DFT results

| compound | system | functional | remark | standard Gibbs energy change at 25 °C [kJ/mol] |
|---|---|---|---|---|
| aqueous conversion of [CoCl4(H2O)2]⁻ (octahedral, singlet) to [CoCl4]⁻ (tetrahedral, quintet) | balanced by liquid water | ωB97M-V/SMD//B3LYP-D4 with 12 explicit outer waters and a learned potential's vibrations | not checked against measurements; unsure by about 10 kJ/mol; a closed shell was kept, though an open one is lower | 33.0 |
| aqueous conversion of [In(C10H8N2)(H2O)4]³⁺ (octahedral, singlet, ligand bound by 2 ring N) to [In(C10H8N2)(H2O)5]³⁺ (capped trigonal prismatic, singlet, ligand bound by 2 ring N) | balanced by liquid water; ligand, in any protonation state: 2,2′-bipyridine | r2SCAN-D4/SMD//B3LYP-D4 with no outer waters | not checked against measurements | 11.4 |